InGaZnO4 (amorphous, low density, 5.53 g/cm³), In atom (bonded to 5 O; 3.74 Å from the defect) at an O vacancy holding one H (charge +1; as H on metal; the missing O was bonded to 3 Ga and 1 Zn; nearest metals Ga at 2.1 Å, Zn at 2.2 Å, Ga at 2.4 Å, Ga at 2.5 Å and Ga at 3.1 Å) by r2SCAN (remark: such values missed their lab check, which had only other elements; a learned potential made the glass; the structure isn't a minimum in HSE06) -> C_Q(¹¹⁵In) 242 MHz, quadrupolar asymmetry parameter ηQ 0.87